Computed values

## ordered GaAs0.4Sb0.6(100) surface (I-4m2), 8.4 Å thick film
HSEsol results
electron affinity χ: 3.86 eV

## Ca3Pd4Al4 (I-42m), Vac_Ca^{0} defect, 33-atom simulation cell
r2SCAN meta-GGA results
mean outward relaxation of the nearest neighbours around the defect: 0.005 Å
displacement d_max of the most displaced host atom: 0.513 Å

## TiMo (Pmmn)
r²SCAN-L results
computed energy band gap: 0.00 eV

## Fe2Co3Pt5 (P4/mmm)
GGA-PBEsol results
a-axis lattice constant: 2.671 Å
unit-cell parameter c: 18.43 Å
theoretical density: 15.96 g cm⁻³
mean nearest-neighbour distance: 2.633 Å
min. internuclear distance: 2.625 Å

## Tl2SeI4 (I4/mmm)
TASK results
computed energy band gap: 1.97 eV

## CaCu2SiS4 (I-42m), Pd_Cu defect, on 1 of 8 sublattice sites
mBEEF results
computed maximum bandgap in the neighbourhood of the Fermi energy: 1.564 eV
computed occupied-unoccupied gap: 0.456 eV

## Nb6WIr (Amm2), substitutional vanadium on the Nb site (site 1 of 4), on 1 of 24 sublattice sites
vdW-DF-cx results
average DOS within approximately ±0.4 eV of the Fermi level: 0.732 states/eV per atom

## ordered Al2Se2.5S0.5 (Cm)
HSE06 hybrid DFT results
mean atomic volume: 24.9 A^3/atom

## NaLaTi2O6 (R3), Ti_La^{0} defect, pure-element reservoirs, 40-atom supercell
HSE06 hybrid DFT results
remark: doubtful: it includes the strain energy of another functional's geometry
defect formation enthalpy ΔHf: 3.02 eV

## CoPt4(110) surface (I4/m), 4.3 Å thick film
HSE06 hybrid DFT results
computed energy band gap: 0.00 eV

## ordered Sn0.1Ge0.2Si0.7 (Imm2), Co_Si defect (site 4 of 7), on 1 of 35 sublattice sites
r2SCAN meta-GGA results
ΔE_sub: 1.69 eV

## Cd4Zn3SeS6 (C2), middle pair
PET-MAD-S 1.6+D3(BJ) (machine-learned potential) results
energy change ΔE on forming the pair from isolated defects: 0.012 eV

## Ba2PtCu (R3m)
PET-MAD-S 1.6 (machine-learned potential) results
lowest optical-branch frequency at the BZ center (negative for an imaginary mode): 51.40 cm^-1

## Au2Cu3, (001) film, ca. 15 Å thick, outermost gold exchanged for lithium
HSEsol+SOC results
remark: doubtful
average DOS within approximately ±0.2 eV of the Fermi level: 0.243 states/eV per atom

## CoCu3Sn6 (P21/c)
r2SCAN meta-GGA results
a-axis lattice constant: 6.846 Å
lattice parameter b: 6.322 Å
unit-cell parameter c: 11.15 Å
theoretical density: 8.022 g cm⁻³
mean nearest-neighbour distance: 2.577 Å
angle between the a and c axes of the conventional cell: 124.4 °

## AgCu3Al3(11-20) surface (R3m), 6.9 Å thick film
mBEEF results
E_vac − EF: 4.28 eV